According to r2SCAN, Ti5Si2Sb (space group I4/mcm) has a mean Bader basin volume (Ti) of 12.2 Å³, a mean Bader basin volume (Si) of 20.8 Å³ and a mean Bader basin volume (Sb) of 29.2 Å³.
According to r²SCAN+rVV10, hexagonal AgI (space group P63mc, #186) has a nearest neighbours (Ag–I) of 2.86 Å.